Calculated properties

- SrCaAgGa in Amm2: r²SCAN modulus of the gallium nuclear quadrupole coupling e²Qq/h 22.7 MHz, frequency of the uppermost Ga NQR line 11.6 MHz
- La3CuZn2 in Cmmm: r²SCAN modulus of the zinc nuclear quadrupole coupling e²Qq/h 0.801 MHz, frequency of the uppermost Zn NQR line 0.219 MHz
- CsHgAlF6 in Imma: r²SCAN modulus of the aluminum nuclear quadrupole coupling e²Qq/h 6.45 MHz, frequency of the uppermost Al NQR line 1.94 MHz
- GdPdIn in P-62m: r²SCAN modulus of the indium nuclear quadrupole coupling e²Qq/h 68.8 MHz, frequency of the uppermost In NQR line 11.4 MHz
- MgGaF5 in Immm: r²SCAN modulus of the gallium nuclear quadrupole coupling e²Qq/h 4.84 MHz, frequency of the uppermost Ga NQR line 2.42 MHz
- MoCr4Pt in F-43m: r²SCAN modulus of the chromium nuclear quadrupole coupling e²Qq/h 10.9 MHz, frequency of the uppermost Cr NQR line 5.50 MHz
- CoGe4 in I4/mmm: r²SCAN modulus of the germanium nuclear quadrupole coupling e²Qq/h 40.5 MHz, frequency of the uppermost Ge NQR line 6.69 MHz
- Cs2PbBr2Cl4 in I4/mmm: r2SCAN+rVV10 modulus of the chlorine nuclear quadrupole coupling e²Qq/h 33.3 MHz, frequency of the uppermost Cl NQR line 16.7 MHz
- C14H20Cl2N2Na2O7S2 in C2: r2SCAN+rVV10 modulus of the nitrogen nuclear quadrupole coupling e²Qq/h 6.48 MHz, frequency of the uppermost N NQR line 6.34 MHz, EFG V_zz (S) 1.26 ×10²¹ V/m², quadrupole asymmetry parameter for sulfur 0.96, modulus of the sulfur nuclear quadrupole coupling e²Qq/h 2.11 MHz, frequency of the uppermost S NQR line 1.21 MHz
- Zr2VRu5B2 in P4/mbm: r²SCAN modulus of the vanadium nuclear quadrupole coupling e²Qq/h 0.577 MHz, frequency of the uppermost V NQR line 0.124 MHz, EFG V_zz (B) -0.01 ×10²¹ V/m²
- CeBiPuO2 in I4mm: r²SCAN modulus of the oxygen nuclear quadrupole coupling e²Qq/h 0.312 MHz, frequency of the uppermost O NQR line 0.094 MHz
- Sr3CaSb2S in Immm: r2SCAN+rVV10 modulus of the antimony nuclear quadrupole coupling e²Qq/h 133 MHz, frequency of the uppermost Sb NQR line 35.7 MHz, EFG V_zz (S) 3.87 ×10²¹ V/m², quadrupole asymmetry parameter for sulfur 0.79, modulus of the sulfur nuclear quadrupole coupling e²Qq/h 6.50 MHz, frequency of the uppermost S NQR line 3.57 MHz
- RbPbBiBr6 in P-31c: r2SCAN+rVV10 modulus of the bromine nuclear quadrupole coupling e²Qq/h 126 MHz, frequency of the uppermost Br NQR line 72.6 MHz
- C6H10N4O8S2Zn in P-1: r2SCAN+rVV10 modulus of the sulfur nuclear quadrupole coupling e²Qq/h 1.50 MHz, frequency of the uppermost S NQR line 0.790 MHz
- BaSr2MgSi2O8 in P-3m1: r²SCAN modulus of the strontium nuclear quadrupole coupling e²Qq/h 27.6 MHz, frequency of the uppermost Sr NQR line 4.60 MHz, EFG V_zz (Mg) -0.185 ×10²¹ V/m², quadrupole asymmetry parameter for magnesium 0.00, modulus of the magnesium nuclear quadrupole coupling e²Qq/h 0.892 MHz, frequency of the uppermost Mg NQR line 0.267 MHz
- ZrTiPd2Cu2In2 in P-4m2: r²SCAN modulus of the titanium nuclear quadrupole coupling e²Qq/h 3.92 MHz, frequency of the uppermost Ti NQR line 0.841 MHz, EFG V_zz (Pd) 0.50 ×10²¹ V/m², quadrupole asymmetry parameter for palladium 0.52, modulus of the palladium nuclear quadrupole coupling e²Qq/h 8.05 MHz, frequency of the uppermost Pd NQR line 2.30 MHz
- Hf2BBi in R-3m: r²SCAN modulus of the boron nuclear quadrupole coupling e²Qq/h 0.058 MHz, frequency of the uppermost B NQR line 0.029 MHz, EFG V_zz (Bi) -60.0 ×10²¹ V/m², quadrupole asymmetry parameter for bismuth 0.00, modulus of the bismuth nuclear quadrupole coupling e²Qq/h 613 MHz, frequency of the uppermost Bi NQR line 102 MHz
- BaCoP2O7 in P21/c: r2SCAN+U modulus of the cobalt nuclear quadrupole coupling e²Qq/h 85.8 MHz, frequency of the uppermost Co NQR line 16.8 MHz
- Pt7AuBi2Sb2 in I4/mmm: r²SCAN modulus of the antimony nuclear quadrupole coupling e²Qq/h 278 MHz, frequency of the uppermost Sb NQR line 83.5 MHz
- GaAlTeO6 in P42nm: r²SCAN modulus of the aluminum nuclear quadrupole coupling e²Qq/h 2.45 MHz, frequency of the uppermost Al NQR line 0.736 MHz, EFG V_zz (Te) 4.04 ×10²¹ V/m², quadrupole asymmetry parameter for tellurium 0.86
- C8H12HgN2S2 in C2/c: r2SCAN+rVV10 modulus of the sulfur nuclear quadrupole coupling e²Qq/h 34.7 MHz, frequency of the uppermost S NQR line 18.6 MHz
- barium sulfite in P21/m: r²SCAN modulus of the sulfur nuclear quadrupole coupling e²Qq/h 33.6 MHz, frequency of the uppermost S NQR line 16.8 MHz
- SrZn(SeO4)2 in R-3: r²SCAN modulus of the zinc nuclear quadrupole coupling e²Qq/h 2.84 MHz, frequency of the uppermost Zn NQR line 0.852 MHz, EFG V_zz (Se) -1.09 ×10²¹ V/m², quadrupole asymmetry parameter for selenium 0.00
- BaSc2Se4 in Cmcm: r2SCAN+rVV10 modulus of the scandium nuclear quadrupole coupling e²Qq/h 15.4 MHz, frequency of the uppermost Sc NQR line 3.26 MHz
- V6Zn in R-3: r²SCAN modulus of the zinc nuclear quadrupole coupling e²Qq/h 9.42 MHz, frequency of the uppermost Zn NQR line 2.83 MHz
- MoNi9Ga2 in P4/mmm: r²SCAN modulus of the gallium nuclear quadrupole coupling e²Qq/h 2.48 MHz, frequency of the uppermost Ga NQR line 1.24 MHz
- Sr2Pd3Sb2 in C2/m: r²SCAN modulus of the antimony nuclear quadrupole coupling e²Qq/h 223 MHz, frequency of the uppermost Sb NQR line 62.6 MHz
- perovskite strontium tantalum oxynitride in I4/mcm: r²SCAN modulus of the tantalum nuclear quadrupole coupling e²Qq/h 2936 MHz, frequency of the uppermost Ta NQR line 629 MHz, EFG V_zz (O) -3.01 ×10²¹ V/m², quadrupole asymmetry parameter for oxygen 0.60, modulus of the oxygen nuclear quadrupole coupling e²Qq/h 1.86 MHz, frequency of the uppermost O NQR line 0.526 MHz
- LaNi2ZnAl4 in Immm: r²SCAN modulus of the nickel nuclear quadrupole coupling e²Qq/h 7.49 MHz, frequency of the uppermost Ni NQR line 3.82 MHz, EFG V_zz (Zn) -8.87 ×10²¹ V/m², quadrupole asymmetry parameter for zinc 0.10, modulus of the zinc nuclear quadrupole coupling e²Qq/h 26.2 MHz, frequency of the uppermost Zn NQR line 7.83 MHz
- Cs2KLaCl6 in P21/c: r2SCAN+rVV10 modulus of the potassium nuclear quadrupole coupling e²Qq/h 0.500 MHz, frequency of the uppermost K NQR line 0.263 MHz, EFG V_zz (La) 1.07 ×10²¹ V/m², quadrupole asymmetry parameter for lanthanum 0.34, modulus of the lanthanum nuclear quadrupole coupling e²Qq/h 5.35 MHz, frequency of the uppermost La NQR line 1.13 MHz
- C13H10ClNO3S in P-1: r2SCAN+rVV10 modulus of the sulfur nuclear quadrupole coupling e²Qq/h 10.2 MHz, frequency of the uppermost S NQR line 5.17 MHz, EFG V_zz (Cl) 34.7 ×10²¹ V/m², quadrupole asymmetry parameter for chlorine 0.11, modulus of the chlorine nuclear quadrupole coupling e²Qq/h 68.6 MHz, frequency of the uppermost Cl NQR line 34.4 MHz
- Sc2TaAg in P4/mmm: r²SCAN modulus of the tantalum nuclear quadrupole coupling e²Qq/h 606 MHz, frequency of the uppermost Ta NQR line 130 MHz, EFG V_zz (Ag) -1.54 ×10²¹ V/m², quadrupole asymmetry parameter for silver 0.00